First-principles data

Formula, Symmetry, Case, Functional, Remark, Defect formation energy [eV]
AlSc7N8, "Pmmm, No. 47", "neutral nitrogen-site vacancy (V_N) (site 4 of 4), 32-atom supercell, elemental reference states", OFR2, doubtful: it includes the strain energy of another functional's geometry, 3.69
La2Pd6B, P-3m1, "neutral Pd-on-La antisite, 27-atom cell, from the pure elements", r2SCAN+SOC, doubtful: it includes the strain energy of another functional's geometry, 2.82
Al4Ga4N7P, "Cm, No. 8", "neutral nitrogen-site vacancy (V_N) (site 7 of 7), 32-atom supercell, elemental reference states", HSE06, doubtful: it includes the strain energy of another functional's geometry, 5.39
Ni3PtRu3Ge4, "P3m1, No. 156", "neutral antisite platinum on the nickel sublattice (Pt_Ni) (site 2 of 3), 33-atom supercell, elemental reference states", SOGGA, doubtful: it includes the strain energy of another functional's geometry, 0.30